Simulation summary

According to r2SCAN+SOC, the (110) face of Sc3AuAl2 (P4/mmm, #123) (slab thickness = 9.6 Å) has a specific surface energy of 1.35 J m⁻².

According to hybrid DFT (HSE06), the (100) face of ZrCoCu2 (I4/mmm, #139) (slab thickness = 3.6 Å) (remark: doubtful: it includes the strain energy of another functional's geometry) has a specific surface energy of 1.87 J m⁻².

At the PET-OMAD-S (machine-learned potential) level, the (10-10) face of La6GaSn2 (P-62m, #189) (slab thickness = 21.2 Å) shows a specific surface energy of 0.69 J m⁻².

At the DFT (r2SCAN) level, the (100) face of YCuBi2 (P4/nmm, #129) (slab thickness = 9.0 Å) shows a specific surface energy of 0.66 J m⁻².

At the hybrid DFT (HSE06) level, the (001) face of MgRh4Se8 (F-43m, #216) (slab thickness = 5.2 Å) (remark: doubtful: it includes the strain energy of another functional's geometry) shows a specific surface energy of 0.51 J m⁻².

At the DFT-PBEsol level, the (11-20) face of Mg4PtPdGe2 (P-6m2, #187) (slab thickness = 8.8 Å) shows a specific surface energy of 0.98 J m⁻².

According to PET-OMat-S (machine-learned potential), the (11-20) face of CoPtCu4 (P-3m1, #164) (slab thickness = 7.8 Å) has a specific surface energy of 1.74 J m⁻².

At the DFT (r2SCAN) level, the (100) face of alpha-tungsten monoboride (slab thickness = 4.7 Å) shows a specific surface energy of 3.75 J m⁻².

According to vdW-DF2, the (11-20) face of Mg2CdHgTe4 (P3m1, #156) (slab thickness = 11.4 Å) (remark: doubtful: it includes the strain energy of another functional's geometry) has a specific surface energy of 0.30 J m⁻².

According to DFT (r2SCAN), the (100) face of SrLa5In6 (Immm, #71) (slab thickness = 8.3 Å) has a specific surface energy of 0.80 J m⁻².

At the r2SCAN+D3(BJ)-ATM level, the (11-20) surface of ilmenite-type ZnSiO3 (R-3) (4.8 Å film) (remark: doubtful: it includes the strain energy of another functional's geometry) shows a specific surface energy of 1.46 J m⁻².

At the hybrid DFT (HSE06) level, the (100) face of GaB2P3 (Imm2, #44) (slab thickness = 8.4 Å) shows a specific surface energy of 1.19 J m⁻².

According to DFT (LDA), the (100) face of Ag2GeSSe2 (Cmc2_1, #36) (slab thickness = 12.1 Å) (remark: doubtful: it includes the strain energy of another functional's geometry) has a specific surface energy of 0.26 J m⁻².

At the SevenNet-l3i5 (machine-learned potential) level, the (100) face of BaGa2Si2 (Cmcm, #63) (slab thickness = 8.5 Å) shows a specific surface energy of 0.48 J m⁻².

At the WC level, the (110) face of zinc monoxide (I4/m, #87) (slab thickness = 5.8 Å) (remark: doubtful: it includes the strain energy of another functional's geometry) shows a specific surface energy of 0.63 J m⁻².

At the MACE-MPA-0 (machine-learned potential) level, the (100) face of IrAl3 (P4_2/mnm, #136) (slab thickness = 13.1 Å) shows a specific surface energy of 1.76 J m⁻².